Computed values

When the (11-20) surface of Zr3MoAl2N2 [P3m1] (6.4 Å film) is calculated with r2SCAN+D3(BJ)-ATM, the E_vac − E_F is 3.13 eV.
We ran WC on a (0001) slab of Al2Zn2Pd3 [R-3m, #166] (thickness t = 6.8 Å) (remark: doubtful) and found that its E_vac − E_F is 3.72 eV.
We ran DFT (r2SCAN) on the (100) surface of CuAl8 [I4/mmm] (8.4 Å film) and found that its E_vac − E_F is 3.84 eV.
We ran hybrid DFT (HSE06) on the (110) surface of Ti2InGa [P4/mmm] (4.1 Å film) and found that its E_vac − E_F is 4.24 eV.